DFT (r2SCAN) predicts that boron trapped by the molybdenum vacancy in Mo2C (No. 60) (B coordinated by 1 C and 4 Mo) (remark: rough, from a coarse k-mesh) has a relaxation volume of -1.0 Å³. DD-r2SCAN gives S on As's site next to interstitial H in CuAu-I ordered InGaAs2 (P-4m2) (an ordered alloy, in its lowest form at each charge) (remark: the pair may not be bound; not checked against measurements) a relaxation volume (charge +2, Fermi level at the valence band top) of 14.6 Å³, a relaxation volume (charge +2, Fermi level at the conduction band bottom) of 46.5 Å³, a slope of the formation energy with tensile biaxial strain in the (001) plane (charge +2, Fermi level at the valence band top) of -146 meV/%, a slope of the formation energy with tensile strain under uniaxial stress along [100] of the tetragonal cell (charge +2, Fermi level at the valence band top, minimum over orientations) of -97 meV/% and a slope of the formation energy with tensile strain under uniaxial stress along [100] of the tetragonal cell (charge +2, Fermi level at the valence band top, maximum over orientations) of -47 meV/%. hybrid DFT (HSE06) predicts that an interstitial Ca atom (Ca(i)) in rhombohedral AlLaO3 (lowest-energy structure on the migration pathway) (remark: rough, as the host's stress is far from linear; a rival form or path lies close; not checked against measurements) has a relaxation volume (charge +2, Fermi level at the valence band top) of 25.2 Å³ and a relaxation volume (charge +2, Fermi level at the conduction band bottom) of 22.2 Å³. DD-r2SCAN gives B on C's site next to Ga on Si's site in 4H-SiC (P63mc) (in its lowest form at each charge) (remark: not checked against measurements) a relaxation volume (charge -1, Fermi level at the valence band top) of 9.1 Å³, a relaxation volume (charge -1, Fermi level at the conduction band bottom) of 8.6 Å³, a slope of the formation energy with tensile biaxial strain in the (001) plane (charge -1, Fermi level at the valence band top) of -179 meV/%, a slope of the formation energy with tensile strain under uniaxial stress along [100] (charge -1, Fermi level at the valence band top, minimum over orientations) of -116 meV/% and a slope of the formation energy with tensile strain under uniaxial stress along [100] (charge -1, Fermi level at the valence band top, maximum over orientations) of -49 meV/%. DD-r2SCAN gives a substitutional Ga impurity at the In site (GaIn) in cubic In2O3 (most stable geometry for each charge state) (remark: not checked against measurements) a relaxation volume (charge 0) of -8.3 Å³, a slope of the formation energy with tensile biaxial strain in the (001) plane (charge 0) of 96 meV/%, a slope of the formation energy with tensile strain under uniaxial stress along [110] (charge 0, minimum over orientations) of 24 meV/% and a slope of the formation energy with tensile strain under uniaxial stress along [110] (charge 0, maximum over orientations) of 42 meV/%. DFT (r2SCAN) gives interstitial B diffusion in IrO2 (No. 136) (at the highest saddle for 3D diffusion, B coordinated by 2 O, host Ir displaced off lattice sites) (remark: rough, from a coarse k-mesh) a relaxation volume of 9.5 Å³. hybrid DFT (HSE06) predicts that the Zr–O complex (ZrAl–ON) in 2H-AlN (most stable geometry for each charge state) (remark: not checked against measurements) has a relaxation volume (charge -1, Fermi level at the valence band top) of 13.4 Å³, a relaxation volume (charge -1, Fermi level at the conduction band bottom) of 6.4 Å³, a slope of the formation energy with tensile biaxial strain in the (001) plane (charge -1, Fermi level at the valence band top) of -363 meV/%, a slope of the formation energy with tensile strain under uniaxial stress along [100] (charge -1, Fermi level at the valence band top, minimum over orientations) of -134 meV/% and a slope of the formation energy with tensile strain under uniaxial stress along [100] (charge -1, Fermi level at the valence band top, maximum over orientations) of -127 meV/%. DFT (r2SCAN) predicts that interstitial Ta in BN (F-43m) (in the lowest form on its migration path) (remark: not checked against measurements) has a relaxation volume (charge +2, Fermi level at the valence band top) of 26.0 Å³ and a relaxation volume (charge +2, Fermi level at the conduction band bottom) of 27.1 Å³. hybrid DFT (HSE06) predicts that the Si–Cu complex (SiAs–CuGa) in zinc blende GaAs (most stable geometry for each charge state) has a relaxation volume (charge -1, Fermi level at the valence band top) of -6.6 Å³, a relaxation volume (charge -1, Fermi level at the conduction band bottom) of -25.3 Å³, a slope of the formation energy with tensile biaxial strain in the (001) plane (charge -1, Fermi level at the valence band top) of 34 meV/%, a slope of the formation energy with tensile strain under uniaxial stress along [110] (charge -1, Fermi level at the valence band top, minimum over orientations) of -28 meV/% and a slope of the formation energy with tensile strain under uniaxial stress along [110] (charge -1, Fermi level at the valence band top, maximum over orientations) of 61 meV/%. DD-r2SCAN gives the Sr–N complex (SrHf–NO) in HfO2 (No. 29) (most stable geometry for each charge state) (remark: not checked against measurements) a relaxation volume (charge +1, Fermi level at the valence band top) of 17.9 Å³, a relaxation volume (charge +1, Fermi level at the conduction band bottom) of 19.7 Å³, a slope of the formation energy with tensile biaxial strain in the (001) plane (charge +1, Fermi level at the valence band top) of -403 meV/% and a slope of the formation energy with tensile strain under uniaxial stress along [100] (charge +1, Fermi level at the valence band top) of -56 meV/%. hybrid DFT (HSE06) gives the As–Al complex (AsSi–AlSi) in low quartz (SiO2) (most stable geometry for each charge state) (remark: not checked against measurements) a relaxation volume (charge +1, Fermi level at the valence band top) of 1.7 Å³ and a relaxation volume (charge +1, Fermi level at the conduction band bottom) of 18.5 Å³. DD-r2SCAN predicts that Y on Zr's site next to a vacancy of O in ZrSiO4 (I41/amd) (in its lowest form at each charge) (remark: not checked against measurements) has a relaxation volume (charge +1, Fermi level at the valence band top) of 7.7 Å³, a relaxation volume (charge +1, Fermi level at the conduction band bottom) of 12.0 Å³, a slope of the formation energy with tensile biaxial strain in the (001) plane (charge +1, Fermi level at the valence band top) of -123 meV/%, a slope of the formation energy with tensile strain under uniaxial stress along [100] (charge +1, Fermi level at the valence band top, minimum over orientations) of -113 meV/% and a slope of the formation energy with tensile strain under uniaxial stress along [100] (charge +1, Fermi level at the valence band top, maximum over orientations) of -3 meV/%.